Calculated properties

c-BN, hydrogen replacing nitrogen, charge q = 0, with off-site relaxation of H; GGA-PBEsol (remark: from a small supercell, whose images affect the defect strongly); d(H–B) for the nearest B atom among the neighbours of H and of its original site 1.12 Å; interatomic distance from H to each of its 2nd to 4th nearest B among the neighbours of H and of its original site 1.94 Å